Cl on N's site in a stack of amorphous HfO2 and amorphous SiO2 between TiN(001) electrodes with 1.7 more O per nm² (in the electrode's outer plane at interface 1 (with the amorphous HfO2), at a site bonded to 5 Ti, 8.6×10¹³ per cm²) was studied in LAK (remark: one site in one model), where its Bader charge on Cl equals -0.81 e.